First-principles data

DFT-r2SCAN predicts that ErCu4Au in F-43m, cubic (remark: metallic, and in good metals electrons carry most of the heat) has a K/G of 2.93, a vl of 4.09 km s⁻¹, a shear sound velocity of 1.98 km s⁻¹, a Debye sound velocity vD of 2.22 km s⁻¹, a T_Debye of 272 K and a minimum lattice thermal conductivity κ_min of 0.76 W/(m K).

r2SCAN+rVV10 gives NbOBr2Cl in C2, monoclinic a K/G of 1.50, a vl of 2.95 km s⁻¹, a shear sound velocity of 1.75 km s⁻¹, a Debye sound velocity vD of 1.94 km s⁻¹, a T_Debye of 198 K and a minimum lattice thermal conductivity κ_min of 0.42 W/(m K).